Formula	Symmetry	Case	Theory	Density of states within about 0.2 eV of the Fermi energy [states/eV per atom]
La5As4S	I4/mmm	(110) surface, 12.1 Å film	HSE06	0.201